First-principles data

| formula | symmetry | case | method | mean outward shift of the defect site's first shell of neighbours [Å] | largest shift of a host atom [Å] |
|---|---|---|---|---|---|
| orthorhombic scandium gallium nitride Sc2GaN3 | #71 | neutral Ga-on-Sc antisite defect (Ga_{Sc}), 30-atom cell | GGA-PBE | -0.031 | 0.058 |
| monoclinic lanthanum hafnium tungsten oxide La2HfWO8 | #7 | neutral missing La atom (v_{La}) (site 2 of 2), 24-atom cell | GGA-PBE | 0.170 | 0.557 |
| cubic Laves phase NbCr2 | - | neutral missing Nb atom (v_{Nb}), 24-atom cell | GGA-PBE | -0.038 | 0.083 |
| trigonal cobalt nickel oxide CoNi2O3 | #164 | neutral missing Co atom (v_{Co}), 24-atom cell | GGA-PBEsol | 0.149 | 0.149 |
| La3Pt3Bi4 | I-43d | neutral Pt vacancy, 40-atom cell | r²SCAN | -0.055 | 0.079 |
| alpha-Ga4GeO8 | - | neutral Ge-on-Ga antisite defect (Ge_{Ga}) (4-fold site), 26-atom cell | GGA-PBE | -0.049 | 0.069 |
| Ge3Si11 | Cm | neutral Si vacancy (site 10 of 11), 56-atom cell | r²SCAN | -0.225 | 0.416 |
| tetragonal ordered Zr0.5Ti0.5HfCN | #123 | neutral missing Ti atom (v_{Ti}), 32-atom cell | r²SCAN | 0.147 | 0.163 |
| cubic manganese chromium sulfide MnCr2S4 | #227 | neutral Cr-on-Mn antisite defect (Cr_{Mn}), 28-atom cell | GGA-PBEsol | -0.011 | 0.014 |
| L21-Ni2TiAl | - | neutral missing Al atom (v_{Al}), 32-atom cell | GGA-PBEsol | -0.011 | 0.042 |
| Fe2Pt3Ni3 | P-4m2 | neutral Ni-on-Fe antisite (next to 4 Ni and 8 Pt), under -2% of biaxial strain in the (001) plane, 32-atom cell | GGA-PBEsol | 0.003 | 0.014 |
| monoclinic ordered In0.2Ga0.8Sb | #8 | neutral missing Ga atom (v_{Ga}) (site 3 of 4), 30-atom cell | GGA-PBEsol | -0.339 | 0.440 |
| monoclinic titanium nickel silicide Ti3NiSi4 | #6 | neutral missing Ti atom (v_{Ti}) (8-fold site), 32-atom cell | GGA-PBEsol | -0.189 | 0.798 |
| hexagonal hafnium molybdenum sulfide HfMoS4 | #187 | neutral missing S atom (v_{S}) (next to 3 Hf), 24-atom cell | PBE+D3(BJ) | 0.187 | 0.422 |
| monoclinic ordered Sn0.2Ge0.8S0.2Te0.8 | #8 | neutral missing Te atom (v_{Te}) (site 4 of 4), 30-atom cell | r²SCAN | -0.219 | 0.518 |
| trigonal Si6CGe5 | #156 | neutral missing Si atom (v_{Si}) (site 3 of 6), 36-atom cell | GGA-PBE | -0.324 | 0.351 |
| hexagonal ordered Ge1.5Si1.5N4 | #174 | neutral missing Si atom (v_{Si}), 28-atom cell | GGA-PBE | 0.112 | 0.239 |
| BiCl | C2/m | neutral Cl vacancy (site 2 of 2), 24-atom cell | r2SCAN+D3(BJ) | -0.131 | 0.421 |
| rhombohedral yttrium aluminum oxide YAlO3 | #155 | neutral missing Y atom (v_{Y}), 40-atom cell | r²SCAN | 0.189 | 0.754 |
| InS | R3m | neutral S vacancy (site 1 of 2), 28-atom cell | PBE+D3(BJ) | -0.280 | 0.311 |
| KNaLi2Te2 | Pmma | neutral K vacancy, 24-atom cell | GGA-PBEsol | -0.044 | 0.187 |
| PbSi3C4 | Pmm2 | neutral Pb vacancy, 32-atom cell | GGA-PBEsol | -0.210 | 0.823 |
| Al4SbAs3 | P-43m | neutral Al-on-As antisite, 32-atom cell | GGA-PBE | 0.085 | 0.194 |
| skutterudite-type NiP3 | - | neutral missing Ni atom (v_{Ni}), 32-atom cell | GGA-PBEsol | -0.089 | 0.102 |
| orthorhombic ordered Sn0.25Si0.75O2 | #71 | neutral missing Si atom (v_{Si}) (site 1 of 2), 36-atom cell | r²SCAN | 0.165 | 0.318 |
| InGa4Al3Sb6As2 | Pm | neutral Al vacancy (next to 2 As and 2 Sb), 32-atom cell | GGA-PBEsol | -0.291 | 0.577 |
| willemite-II Si3N4 | I-43d | neutral Si vacancy, 28-atom cell | GGA-PBEsol | 0.122 | 0.158 |
| Sc4InN5 | R-3m | neutral N vacancy (site 3 of 3), 30-atom cell | GGA-PBEsol | 0.094 | 0.095 |
| hexagonal ordered Mo0.5W0.5Te2 | #187 | neutral missing Te atom (v_{Te}) (next to 3 W), 24-atom cell | rev-vdW-DF2 | -0.191 | 0.237 |
| trigonal ordered CdSe0.5Te0.5 | #156 | neutral Se-on-Te antisite defect (Se_{Te}), 36-atom cell | GGA-PBE | -0.131 | 0.134 |
| trigonal titanium niobium molybdenum nitride TiNb2Mo2N5 | #156 | neutral missing Nb atom (v_{Nb}) (site 1 of 2), 40-atom cell | GGA-PBE | 0.085 | 0.323 |
| rhombohedral ordered In0.5Ga0.5S | #160 | neutral missing In atom (v_{In}), 28-atom cell | PBE+D3(BJ) | 0.214 | 1.500 |